Computed values

We ran DFT (r2SCAN) on BiO16Sc3Ti5 in C2/m (spin polarization neglected) and found that its ΔE_f is -3.25 eV/atom.
We ran DFT (r2SCAN) on Ta2Nb3Re5 in P4/mmm and found that its total magnetic moment per atom is 0.00 Bohr magnetons per atom.
We ran hybrid DFT (HSE06) on Cu4Pd12S4Se3 in I-43m and found that its calculated VBM–CBM gap is 0.00 eV.
We ran r2SCANh on Be15Mg15S32Tl2 in P2 (spin polarization neglected) and found that its calculated VBM–CBM gap is 1.35 eV.